According to r2SCAN, Al1 Hf2 Ni4 Si3 in P-4m2 has an optical dielectric constant (real part, 633 nm) of 3.9 and an ε″(633 nm) of 13.

According to r2SCAN, Ca2 Pt5 Si3 in Ibam has a bare Drude plasma energy of 2.80 eV, a lowest bare plasma energy over all polarisations of 2.62 eV, a lowest plasmon energy ħω_pl of 15.65 eV, a quasi-static Q_LSPR (−ε1/ε2) at 633 nm of 0.28, an opaque-surface solar absorptance α_sol of 41 % and a luminous transmittance of a 10 nm thick film of 32 %.

At the r2SCAN+rVV10 level, Ba1 Rh2 Sb1 in R-3m shows a Fermi-level DOS projected onto Ba 5d orbitals (per eV per Ba atom) of 0.28, a Fermi-level DOS projected onto Rh 4d orbitals (per eV per Rh atom) of 0.42, a Fermi-level DOS projected onto Sb 5s orbitals (per eV per Sb atom) of 0.017 and a Fermi-level DOS projected onto Sb 5p orbitals (per eV per Sb atom) of 0.33.

According to r2SCAN, Cu1 La2 P4 Rh3 in P-4m2 has a magnitude of e²qQ/h at the Cu site of 3.80 MHz and a frequency of the uppermost Cu NQR line of 1.90 MHz.